According to DFT-r2SCAN, hexagonal Eu3Rh4Al12 (P6_3/mmc) has a mean Bader charge on europium atoms of 1.11 e, a mean Bader charge on rhodium atoms of -3.91 e and a mean Bader charge on aluminum atoms of 1.03 e.
At the DFT-HSE06 level, monoclinic In3CrO6 (P2_1/c) shows a computed direct gap Eg^dir of 2.50 eV.
At the DFT-r2SCAN level, tetragonal SrCe2Se2F4 (I4/mmm) shows a DOS effective mass md* of the conduction band of 3.5 m₀, a Nc at room temperature of 1.7e+20 per cm³, an energy difference from the first conduction band to the next with the same spin of 0.01 eV, a valence-band hole effective mass of 6.0 m₀, an effective hole mass for density of states calculations of 5.7 m₀ and an effective density of states at the valence band edge at room temperature of 3.4e+20 per cm³.
At the DFT-HSE06 level, monoclinic Bi4O5I2 (P2_1) shows a computed direct gap Eg^dir of 3.33 eV, a computed fundamental gap including spin–orbit effects of 2.62 eV and a computed minimum direct band gap with spin-orbit coupling of 2.69 eV. In experiments on it, the optical gap is 2.18 eV (monoclinic, previously reported value).